{"formula": "LuH2Se2Cl", "sg": "#11", "xc": "r²SCAN", "mean electron effective mass [electron masses]": 0.64}